Simulation summary

We ran DFT-r2SCAN on Ho₅Tl₃ in P6₃/mcm, #193 and found that its avg. Im ε_inter for λ from 800 to 2500 nm is 27.
We ran DFT-r2SCAN on PaMnFeP2 in I-4m2 and found that its avg. Im ε_inter for λ from 800 to 2500 nm is 17.
We ran DFT-r2SCAN on Ti3TcRh2 in P4/mmm and found that its avg. Im ε_inter for λ from 800 to 2500 nm is 31.
We ran DFT-r2SCAN on CY₂ in Cmcm, #63 and found that its avg. Im ε_inter for λ from 800 to 2500 nm is 13.
We ran r2SCAN+rVV10 on Bi₃Ca₄F₂Sr₂ in I4/mmm, #139 and found that its avg. Im ε_inter for λ from 800 to 2500 nm is 4.3.
When Ga₃GeSr₂ in Fmmm, #69 is calculated with DFT-r2SCAN, the avg. Im ε_inter for λ from 800 to 2500 nm is 12.
We ran DFT-r2SCAN on Pd4CuZn3 in I4/mmm and found that its avg. Im ε_inter for λ from 800 to 2500 nm is 23.
We ran DFT-r2SCAN on Ge₃InSr₄ in Pmm2, #25 and found that its avg. Im ε_inter for λ from 800 to 2500 nm is 8.0.